Calculated properties

## AlMe2Cl adsorbed on zinc-blende ZnS(110), with one H2S for each top Zn, a third of them split into SH and H, undissociated, 0.82 molecules/nm²
r²SCAN+rVV10 results
energy cost of deforming the surface to its adsorbed geometry: 0.23 eV
adsorbate preparation energy: 0.38 eV
interaction energy of the deformed adsorbate and surface: -1.92 eV
change in nonlocal dispersion energy on adsorption: -0.30 eV

## SeEt2 adsorbed on hydroxylated α-Al2O3(0001), with 15.3 bridging OH per nm², undissociated, 0.73 molecules/nm²
r²SCAN+rVV10 results
energy cost of deforming the surface to its adsorbed geometry: 0.04 eV
adsorbate preparation energy: 0.04 eV
interaction energy of the deformed adsorbate and surface: -0.78 eV
change in nonlocal dispersion energy on adsorption: -0.37 eV

## SiMe3(NMe2) adsorbed on W(110), with half a layer of O in threefold hollows (2×1), undissociated, 0.88 molecules/nm²
r²SCAN+rVV10 results
energy cost of deforming the surface to its adsorbed geometry: 0.02 eV
adsorbate preparation energy: 0.08 eV
interaction energy of the deformed adsorbate and surface: -0.94 eV
change in nonlocal dispersion energy on adsorption: -0.59 eV

## NH₃ adsorption on Si(100)-2×1 with a single Cl on each atom of every dimer, undissociated, 0.85 molecules/nm²
r²SCAN+rVV10 results
energy cost of deforming the surface to its adsorbed geometry: 0.48 eV
adsorbate preparation energy: 0.00 eV
interaction energy of the deformed adsorbate and surface: -0.73 eV
change in nonlocal dispersion energy on adsorption: -0.20 eV
change in zero-point energy upon adsorption: 0.13 eV
maximum adsorbate vibrational wavenumber (harmonic approximation): 3499 cm-1

## Ru(EtCp)2 adsorbed on hydroxylated anatase TiO2(001), with 4.7 terminal OH per nm², coverage 0.78 per nm², intact
r²SCAN+rVV10 results
remark: the real surface's reconstruction is left out
energy cost of deforming the surface to its adsorbed geometry: 0.05 eV
adsorbate preparation energy: 0.06 eV
interaction energy of the deformed adsorbate and surface: -1.14 eV
change in nonlocal dispersion energy on adsorption: -0.64 eV

## AlEt3 adsorbed on bare NiAl(110), undissociated, 1.08 molecules/nm²
r²SCAN+rVV10 results
energy cost of deforming the surface to its adsorbed geometry: 0.21 eV
adsorbate preparation energy: 1.61 eV
interaction energy of the deformed adsorbate and surface: -3.16 eV
change in nonlocal dispersion energy on adsorption: -0.60 eV

## SnI₄ on α-cristobalite SiO₂(101) with 4.9 single silanols per nm², undissociated, 0.61 molecules/nm²
r²SCAN+rVV10 results
energy cost of deforming the surface to its adsorbed geometry: 0.13 eV
adsorbate preparation energy: 0.03 eV
interaction energy of the deformed adsorbate and surface: -0.86 eV
change in nonlocal dispersion energy on adsorption: -0.44 eV
change in zero-point energy upon adsorption: 0.01 eV
maximum adsorbate vibrational wavenumber (harmonic approximation): 223 cm-1

## HCl on H-terminated Ge(110), all top-layer Ge dangling bonds capped by H, undissociated, 0.74 molecules/nm²
r²SCAN+rVV10 results
energy cost of deforming the surface to its adsorbed geometry: 0.01 eV
adsorbate preparation energy: 0.00 eV
interaction energy of the deformed adsorbate and surface: -0.16 eV
change in nonlocal dispersion energy on adsorption: -0.08 eV
change in zero-point energy upon adsorption: 0.03 eV
maximum adsorbate vibrational wavenumber (harmonic approximation): 2782 cm-1

## hexafluoroacetylacetone (enol) adsorbed on bare bixbyite Y2O3(111), undissociated, 0.52 molecules/nm²
r²SCAN+rVV10 results
remark: at best metastable, as a reacted form is lower in r2SCAN+rVV10
energy cost of deforming the surface to its adsorbed geometry: 1.66 eV
adsorbate preparation energy: 3.55 eV
interaction energy of the deformed adsorbate and surface: -8.44 eV
change in nonlocal dispersion energy on adsorption: -0.58 eV

## adsorbed ZrCl₄ on a hydroxylated wurtzite ZnO(101̄0) slab with 3.0 terminal OH, 3.0 bridging OH and 3.0 H₂O per square nanometre, undissociated, 0.75 molecules/nm²
r²SCAN+rVV10 results
remark: a bond of the surface opens
energy cost of deforming the surface to its adsorbed geometry: 1.08 eV
adsorbate preparation energy: 1.16 eV
interaction energy of the deformed adsorbate and surface: -4.57 eV
change in nonlocal dispersion energy on adsorption: -0.49 eV
change in zero-point energy upon adsorption: 0.02 eV
maximum adsorbate vibrational wavenumber (harmonic approximation): 374 cm-1

## H2Se adsorbed on amorphous HfO2 with 6.7 OH per nm², coverage 0.84 per nm², intact
r²SCAN+rVV10 results
remark: one small patch, and a learned potential made the glass
energy cost of deforming the surface to its adsorbed geometry: 0.09 eV
adsorbate preparation energy: 0.00 eV
interaction energy of the deformed adsorbate and surface: -0.72 eV
change in nonlocal dispersion energy on adsorption: -0.25 eV
change in zero-point energy upon adsorption: 0.06 eV
maximum adsorbate vibrational wavenumber (harmonic approximation): 2396 cm-1

## HNMe2 adsorbed on bare C54-TiSi2(001), undissociated, 0.64 molecules/nm²
r²SCAN+rVV10 results
remark: the thin slab distorts; the surface is metastable, as it has a lower form
energy cost of deforming the surface to its adsorbed geometry: 0.10 eV
adsorbate preparation energy: 0.04 eV
interaction energy of the deformed adsorbate and surface: -1.62 eV
change in nonlocal dispersion energy on adsorption: -0.28 eV

## Si₂Cl₆(ads) on clean Mo(110), undissociated, 0.89 molecules/nm²
r²SCAN+rVV10 results
remark: at best metastable, as a reacted form is lower in r2SCAN+rVV10
energy cost of deforming the surface to its adsorbed geometry: 0.12 eV
adsorbate preparation energy: 0.15 eV
interaction energy of the deformed adsorbate and surface: -1.28 eV
change in nonlocal dispersion energy on adsorption: -0.81 eV

## octafluorocyclobutane adsorbed on Si0.5Ge0.5(100)-(2×1), with one H on each dimer atom, undissociated, 0.82 molecules/nm²
r²SCAN+rVV10 results
remark: one random arrangement of the alloy
energy cost of deforming the surface to its adsorbed geometry: 0.01 eV
adsorbate preparation energy: 0.01 eV
interaction energy of the deformed adsorbate and surface: -0.33 eV
change in nonlocal dispersion energy on adsorption: -0.28 eV

## Si(nPr)Cl3 adsorbed on bare α-MoO3(010), undissociated, 0.77 molecules/nm²
r²SCAN+rVV10 results
energy cost of deforming the surface to its adsorbed geometry: 0.02 eV
adsorbate preparation energy: 0.05 eV
interaction energy of the deformed adsorbate and surface: -0.49 eV
change in nonlocal dispersion energy on adsorption: -0.36 eV

## TiCl4 adsorbed on GaAs(100)-(2×2), ending in As-S pairs, undissociated, 0.78 molecules/nm²
r²SCAN+rVV10 results
energy cost of deforming the surface to its adsorbed geometry: 0.09 eV
adsorbate preparation energy: 0.40 eV
interaction energy of the deformed adsorbate and surface: -1.17 eV
change in nonlocal dispersion energy on adsorption: -0.37 eV
change in zero-point energy upon adsorption: 0.01 eV
maximum adsorbate vibrational wavenumber (harmonic approximation): 472 cm-1

## Ru(EtCp)2 adsorbed on 4H-SiC(0001), with one H on each top Si atom, undissociated, 1.02 molecules/nm²
r²SCAN+rVV10 results
energy cost of deforming the surface to its adsorbed geometry: 0.00 eV
adsorbate preparation energy: 0.04 eV
interaction energy of the deformed adsorbate and surface: -0.56 eV
change in nonlocal dispersion energy on adsorption: -0.52 eV

## RuCp2 adsorbed on bare Cu(100), coverage 0.99 per nm², intact
r²SCAN+rVV10 results
energy cost of deforming the surface to its adsorbed geometry: 0.01 eV
adsorbate preparation energy: 0.01 eV
interaction energy of the deformed adsorbate and surface: -0.92 eV
change in nonlocal dispersion energy on adsorption: -0.53 eV

## TiCl4 adsorbed on fluorinated MgO(111), with 13.1 bridging F per nm², undissociated, 1.09 molecules/nm²
r²SCAN+rVV10 results
energy cost of deforming the surface to its adsorbed geometry: 0.00 eV
adsorbate preparation energy: 0.00 eV
interaction energy of the deformed adsorbate and surface: -0.35 eV
change in nonlocal dispersion energy on adsorption: -0.27 eV
change in zero-point energy upon adsorption: 0.01 eV
maximum adsorbate vibrational wavenumber (harmonic approximation): 505 cm-1

## trimethyl(pyrrolidino)silane adsorbed on Co(0001), with a full layer of H in fcc hollows, undissociated, 1.19 molecules/nm²
r²SCAN+rVV10 results
energy cost of deforming the surface to its adsorbed geometry: 0.01 eV
adsorbate preparation energy: 0.03 eV
interaction energy of the deformed adsorbate and surface: -0.73 eV
change in nonlocal dispersion energy on adsorption: -0.59 eV

## NF₃(ads) on clean Rh(111), undissociated, 1.01 molecules/nm²
r²SCAN+rVV10 results
remark: at best metastable, as a reacted form is lower in r2SCAN+rVV10
energy cost of deforming the surface to its adsorbed geometry: 0.14 eV
adsorbate preparation energy: 0.05 eV
interaction energy of the deformed adsorbate and surface: -0.80 eV
change in nonlocal dispersion energy on adsorption: -0.27 eV
change in zero-point energy upon adsorption: -0.01 eV
maximum adsorbate vibrational wavenumber (harmonic approximation): 750 cm-1

## SiHMe3 adsorbed on bare Pt(111), coverage 0.94 per nm², intact
r²SCAN+rVV10 results
remark: at best metastable, as a reacted form is lower in r2SCAN+rVV10
energy cost of deforming the surface to its adsorbed geometry: 0.00 eV
adsorbate preparation energy: 0.02 eV
interaction energy of the deformed adsorbate and surface: -0.66 eV
change in nonlocal dispersion energy on adsorption: -0.43 eV

## ZrCl₄(ads) on clean Ta(110), undissociated, 0.81 molecules/nm²
r²SCAN+rVV10 results
remark: partly dissociated, with a bond stretched by over 18%
energy cost of deforming the surface to its adsorbed geometry: 0.89 eV
adsorbate preparation energy: 5.81 eV
interaction energy of the deformed adsorbate and surface: -10.70 eV
change in nonlocal dispersion energy on adsorption: -0.85 eV
change in zero-point energy upon adsorption: 0.02 eV
maximum adsorbate vibrational wavenumber (harmonic approximation): 244 cm-1

## CH2F2 adsorbed on TiN(111), with a full layer of NH in the places of the next N, coverage 1.08 per nm², intact
r²SCAN+rVV10 results
remark: an idealized termination
energy cost of deforming the surface to its adsorbed geometry: 0.05 eV
adsorbate preparation energy: 0.00 eV
interaction energy of the deformed adsorbate and surface: -0.31 eV
change in nonlocal dispersion energy on adsorption: -0.15 eV
change in zero-point energy upon adsorption: 0.02 eV
maximum adsorbate vibrational wavenumber (harmonic approximation): 3108 cm-1

## SiCl₄(ads) on clean Ir(111), undissociated, 0.98 molecules/nm²
r²SCAN+rVV10 results
remark: at best metastable, as a reacted form is lower in r2SCAN+rVV10
energy cost of deforming the surface to its adsorbed geometry: 0.19 eV
adsorbate preparation energy: 3.92 eV
interaction energy of the deformed adsorbate and surface: -5.18 eV
change in nonlocal dispersion energy on adsorption: -0.73 eV
change in zero-point energy upon adsorption: -0.02 eV
maximum adsorbate vibrational wavenumber (harmonic approximation): 549 cm-1

## SiH2 adsorbed on bare CoSi2(111), ending in a Si-Co-Si trilayer, coverage 0.91 per nm², intact
r²SCAN+rVV10 results
energy cost of deforming the surface to its adsorbed geometry: 0.08 eV
adsorbate preparation energy: 0.20 eV
interaction energy of the deformed adsorbate and surface: -4.22 eV
change in nonlocal dispersion energy on adsorption: -0.20 eV
change in zero-point energy upon adsorption: 0.14 eV
maximum adsorbate vibrational wavenumber (harmonic approximation): 2197 cm-1

## EtI adsorbed on β-Si3N4(0001) with 6.0 NH2 and 6.0 NH per nm², undissociated, 0.67 molecules/nm²
r²SCAN+rVV10 results
energy cost of deforming the surface to its adsorbed geometry: 0.02 eV
adsorbate preparation energy: 0.00 eV
interaction energy of the deformed adsorbate and surface: -0.49 eV
change in nonlocal dispersion energy on adsorption: -0.26 eV

## SiH2(NHtBu)2 adsorbed on bare Ru(0001), coverage 0.63 per nm², intact
r²SCAN+rVV10 results
remark: at best metastable, as a reacted form is lower in r2SCAN+rVV10
energy cost of deforming the surface to its adsorbed geometry: 0.06 eV
adsorbate preparation energy: 0.15 eV
interaction energy of the deformed adsorbate and surface: -1.29 eV
change in nonlocal dispersion energy on adsorption: -0.87 eV

## H₂O on an a-Ta₂O₅ surface with an OH density of 4.7 nm⁻², undissociated, 0.79 molecules/nm²
r²SCAN+rVV10 results
remark: one small patch, and a learned potential made the glass; the surface is metastable, as it has a lower form
energy cost of deforming the surface to its adsorbed geometry: 0.66 eV
adsorbate preparation energy: 0.02 eV
interaction energy of the deformed adsorbate and surface: -1.50 eV
change in nonlocal dispersion energy on adsorption: -0.12 eV
change in zero-point energy upon adsorption: 0.11 eV
maximum adsorbate vibrational wavenumber (harmonic approximation): 3827 cm-1

## atomic F adsorbed on hydroxylated monoclinic ZrO2(-111), with 2.3 terminal OH, 2.3 bridging OH and 2.3 H2O per nm², coverage 0.75 per nm²
r²SCAN+rVV10 results
energy cost of deforming the surface to its adsorbed geometry: 1.78 eV
interaction energy of the deformed adsorbate and surface: -4.48 eV
change in nonlocal dispersion energy on adsorption: -0.09 eV
change in zero-point energy upon adsorption: 0.05 eV
maximum adsorbate vibrational wavenumber (harmonic approximation): 495 cm-1

## SiCl₄ on GaN(0001) with 0.75 Cl per top Ga atom, undissociated, 0.95 molecules/nm²
r²SCAN+rVV10 results
remark: the slab has an unscreened polarization field; a bond of the surface opens
energy cost of deforming the surface to its adsorbed geometry: 0.00 eV
adsorbate preparation energy: 0.00 eV
interaction energy of the deformed adsorbate and surface: -0.35 eV
change in nonlocal dispersion energy on adsorption: -0.27 eV
change in zero-point energy upon adsorption: 0.01 eV
maximum adsorbate vibrational wavenumber (harmonic approximation): 617 cm-1

## GaMe3 adsorbed on a free sheet of graphene, coverage 0.77 per nm², intact
r²SCAN+rVV10 results
energy cost of deforming the surface to its adsorbed geometry: 0.00 eV
adsorbate preparation energy: 0.01 eV
interaction energy of the deformed adsorbate and surface: -0.51 eV
change in nonlocal dispersion energy on adsorption: -0.30 eV